Simulation summary

r2SCAN+rVV10 gives the CaMg2N2(10-11)/CuInSe2(110) interface an ideal work of separation (W_sep) of 0.763 J/m², a shortest interfacial contact distance of 2.00 angstrom and an interface dipole Δ of -2.35 eV. r2SCAN+rVV10 with HSE06 band edges gives the BeSiN2(100)/SnO2(101) interface a valence band offset (BeSiN2 relative to SnO2) of 0.748 eV and a conduction band offset (BeSiN2 relative to SnO2) of 4.40 eV.